Calculated properties

Within r2SCAN+U, iron(II) molybdate [#14] is found to have a conduction-band effective mass of 13.00 m_0.
Within r2SCAN+rVV10, tungsten diselenide [#186] is found to have a conduction-band effective mass of 0.56 m_0.
Cu2MnSnSeS3 [Cm] was studied in r²SCAN, where its conduction-band effective mass equals 0.21 m_0.
Within r2SCAN+rVV10, CdAlAsSe [#160] is found to have a conduction-band effective mass of 0.13 m_0.
Within r²SCAN, Na₃Mg₂TcO₆ [#12] is found to have a conduction-band effective mass of 6.60 m_0.
Tl₂Ag₂PaSe₄ [#12] was studied in r2SCAN+rVV10, where its conduction-band effective mass equals 0.34 m_0.
Within r²SCAN, Tl₂Cu₂NpS₄ [#12] is found to have a conduction-band effective mass of 3.50 m_0.
Experiment gives PbS (Fm-3m) an electron mass of 0.1 m_e. Within r2SCAN+rVV10, lead(II) sulfide [#186] is found to have a conduction-band effective mass of 0.23 m_0.
Within r2SCAN+rVV10, hexagonal lanthanum bromide is found to have a conduction-band effective mass of 35.00 m_0.
Within r²SCAN, Th(SeO3)(SeO4) [P21/c] is found to have a conduction-band effective mass of 4.60 m_0.
Within r2SCAN+rVV10, Ag₂HgF₆ [#2] is found to have a conduction-band effective mass of 3.40 m_0.
KNaS₂ [#189] was studied in r2SCAN+rVV10, where its conduction-band effective mass equals 0.55 m_0.
CsYCdF6 [Imma] was studied in r²SCAN, where its conduction-band effective mass equals 0.60 m_0.
CmP5 [P21/m] was studied in r²SCAN, where its conduction-band effective mass equals 0.71 m_0.
Within r2SCAN+rVV10, C₈H₆Br₄ [#2] is found to have a conduction-band effective mass of 3.30 m_0.
Within r²SCAN, BaWN₃ [#5] is found to have a conduction-band effective mass of 0.75 m_0.